Calculated properties

According to DFT (r2SCAN), Sr2Ca6P [Fm-3m] has a mean atomic volume of 41.9 Å3/atom.
At the DFT (r2SCAN) level, CsKWO4 [Cmcm, No. 63] shows a mean atomic volume of 21.9 Å3/atom.